hydroxylated monoclinic HfO2(-111), with 2.3 terminal OH and 2.3 bridging OH per nm², reaction Mo(CO)6 → Mo(CO)5* + CO, 1.31 nm² cell, gas at 10 Pa by transition-state theory on optB88-vdW//r2SCAN+rVV10 (remark: r2SCAN+rVV10 missed its lab check on sticking probabilities; with estimated vibrations) => Arrhenius E_a of the reaction from the adsorbed state at 250 °C 1.25 eV, log10(k/s⁻¹) from the adsorbed state at 250 °C 1.3, log10(k_−1/s⁻¹) for the reverse step at 250 °C 3.0, log10 γ (γ = reaction probability per collision) at 250 °C -8.9
TiN (100), bare, reaction Ru(EtCp)2 → C14H17Ru* + H* (by C-H scission, on the surface's metal atoms; Ru(EtCp)2 = bis(ethylcyclopentadienyl)ruthenium) at a full inhibitor layer of diethyl disulfide (bound by Et2S2 → 2 C2H5S*; 2.8 per nm²), less one molecule per cell,, A = 1.78 nm², P = 10 Pa by transition-state theory on rev-vdW-DF2//r2SCAN+rVV10 (remark: not checked against measurements; with estimated vibrations) => Arrhenius E_a of the reaction from the adsorbed state at 250 °C 1.98 eV, log10(k/s⁻¹) from the adsorbed state at 250 °C -5.6, log10 γ (γ = reaction probability per collision) at 250 °C -18.5
clean (110) facet of W, reaction C11H19O2* + H2 → Hthd + H* at a full inhibitor layer of 2,2,6,6-tetramethyl-3,5-heptanedione (enol) (bound by Hthd → C11H19O2* + ½ H2; 1.3 per nm²), A = 1.48 nm², P = 10 Pa by transition-state theory on r2SCAN+rVV10 (remark: this method missed its lab check on layers' densities and losses) => Arrhenius E_a of the reaction from the adsorbed state at 250 °C 0.48 eV, log10(A / s⁻¹) for the reaction from the adsorbed state at 250 °C 9.8, log10(k/s⁻¹) from the adsorbed state at 250 °C 5.2, log10(k_−1/s⁻¹) for the reverse step at 250 °C 10.5, Arrhenius activation energy for desorption of the gaseous product at 250 °C 2.86 eV, log10 A (s⁻¹) for desorption of the gaseous product at 250 °C 20.4
amorphous SiO2 surface bearing 4.1 OH groups per nm², reaction AlHMe2 → AlC2H6* + H* (AlHMe2 = hydridodimethylaluminium) at a full inhibitor layer of (dimethylamino)trimethylsilane (bound by SiMe3(NMe2) + H* → SiC3H9* + C2H7N; 2.8 per nm²), A = 1.45 nm², P = 10 Pa by transition-state theory on r2SCAN+rVV10 (remark: not checked against measurements; one patch of a glass that a learned potential made; the slab has a lower form; with estimated vibrations) => Arrhenius E_a of the reaction from the adsorbed state at 250 °C 0.81 eV, log10(A / s⁻¹) for the reaction from the adsorbed state at 250 °C 12.9, log10(k/s⁻¹) from the adsorbed state at 250 °C 5.1, log10(k_−1/s⁻¹) for the reverse step at 250 °C -9.4, log10 γ (γ = reaction probability per collision) at 250 °C -7.1